| Compound | Symmetry | System | Functional | Remark | Result |
|---|---|---|---|---|---|
| ScHfAu4Si2 | Amm2, no. 38 | biaxially strained by -2.4% in the (001) plane, cell otherwise fixed | r2SCAN | - | average nearest-neighbor distance 2.574 Å; shortest Si–X distance (X in the first shell) 2.493 Å; maximum first-shell bond length around silicon 2.945 Å |
| FeAu2In | Pmmm, no. 47 | uniaxially strained by +3% along [100], zero transverse strain | PBEsol | - | average nearest-neighbor distance 2.881 Å; shortest Au–X distance (X in the first shell) 2.881 Å; maximum first-shell bond length around gold 2.904 Å |
| NiCO3 | R-3c | +2% uniaxial strain along [1-100], other dimensions held | r2SCAN | not the ground state | average nearest-neighbor distance 1.447 Å; shortest Ni–X distance (X in the first shell) 2.069 Å; maximum first-shell bond length around nickel 2.101 Å |
| In4Sb2Se9 | Cm, no. 8 | same cell size and shape as Bi4Sb2Se9 | r²SCAN+D3(BJ) | - | average nearest-neighbor distance 2.713 Å; In-site bond length averaged over the 6 nearest neighbours 2.841 Å |
| RbB3S5 | P1, no. 1 | same cell size and shape as KB3S5 | HSE06 | - | average nearest-neighbor distance 1.975 Å; Rb-site bond length averaged over the 16 nearest neighbours 3.685 Å |
| Ca2ScRuO6 | C2/m, no. 12 | same cell size and shape as Sr2ScRuO6 | HSE06 | - | average nearest-neighbor distance 2.066 Å; Ca-site bond length averaged over the 12 nearest neighbours 2.836 Å |
| MnGeSe4 | C2/m, no. 12 | same cell size and shape as MnGeS4 | r²SCAN+rVV10 | - | average nearest-neighbor distance 2.430 Å; Se-site bond length averaged over the 3 nearest neighbours 2.452 Å |
| Zr3Co2Cu3 | P-62m, no. 189 | uniaxially strained by -2.25% along [0001], zero transverse strain | r2SCAN | - | average nearest-neighbor distance 2.565 Å; shortest Co–X distance (X in the first shell) 2.563 Å; maximum first-shell bond length around cobalt 2.666 Å |
| Ni2Se3S | C2/m, no. 12 | biaxially strained by +1.5% in the (010) plane, cell otherwise fixed | r²SCAN+D3(BJ) | - | average nearest-neighbor distance 2.339 Å; shortest Ni–X distance (X in the first shell) 2.257 Å; maximum first-shell bond length around nickel 2.411 Å |
| TlS | I4/mcm, no. 140 | same cell size and shape as TlSe | r2SCAN | - | average nearest-neighbor distance 2.826 Å; S-site bond length averaged over the 2 nearest neighbours 2.593 Å |
| Mg2Cu | P-3m1 | on the lattice of Al2Cu | r2SCAN | - | average nearest-neighbor distance 2.577 Å; Mg-site bond length averaged over the 12 nearest neighbours 2.781 Å |
| Mg4Cd4S7Se | P3m1, no. 156 | same cell size and shape as Mg4Zn4S7Se | HSE06 | - | average nearest-neighbor distance 2.391 Å; Cd-site bond length averaged over the 4 nearest neighbours 2.448 Å |
| 2H-YCuO2 | P63/mmc | +2.4% biaxial strain in the (10-10) plane, other dimensions held | r2SCAN | - | average nearest-neighbor distance 1.964 Å; shortest Cu–X distance (X in the first shell) 1.851 Å; maximum first-shell bond length around copper 1.851 Å |
| Pd5Cu | P4/mmm, no. 123 | same cell size and shape as Pd5Ag | r2SCAN | - | average nearest-neighbor distance 2.731 Å; Cu-site bond length averaged over the 12 nearest neighbours 2.714 Å |
| Al6Pd5Ni | Immm | on the lattice of Fe6Pd5Ni | r2SCAN | - | average nearest-neighbor distance 2.610 Å; Al-site bond length averaged over the 12 nearest neighbours 2.659 Å |
| C6H8Al2O4 | P-1, no. 2 | uniaxially strained by +2% along [001], zero transverse strain | rVV10 | - | average nearest-neighbor distance 1.156 Å; shortest H–X distance (X in the first shell) 0.979 Å; maximum first-shell bond length around hydrogen 1.097 Å |